Calculated properties

Q: What does PW6B95-D3(BJ)//ωB97X-D3(BJ) give for the product complex of the gas-phase ligand exchange Ru(CH3)Cp(CO)2 + BH3 → RuHCp(CO)2 + BH2CH3 (multiplicity = 1) (remark: not checked against measurements)?
A: The enthalpy at 298 K with respect to the infinitely separated reactants is -112.8 kJ/mol.

Task: estimate the PW6B95-D3(BJ)//ωB97X-D3(BJ) (ωB97X-V for some structures) result for the product complex for the gas-phase ligand-exchange reaction MoF5 + Al(CH3)3 → Mo(CH3)F4 + Al(CH3)2F (calculated as a doublet) (remark: not checked against measurements).
Answer: enthalpy at 298 K with respect to the infinitely separated reactants -237.4 kJ/mol

Q: What does ωB97M-V//ωB97X-D3(BJ) give for the reactant complex of the gas-phase reaction Hf(N(CH3)2)3Cp + Si(NH2)4 → Hf(NHSi(NH2)3)(N(CH3)2)3 + CpH (singlet; second reactant: a molecular model of an amino group; surface modeled: silicon nitride) (remark: not checked against measurements)?
A: The enthalpy at 298 K with respect to the infinitely separated reactants is -29.8 kJ/mol.

Q: What does ωB97M-V//ωB97X-D3(BJ) give for the product complex for the gas-phase ligand-exchange reaction AlCl3 + AlI3 → AlCl2I + AlClI2 (multiplicity = 1) (remark: not checked against measurements)?
A: The enthalpy at 298 K with respect to the infinitely separated reactants is -120.3 kJ/mol.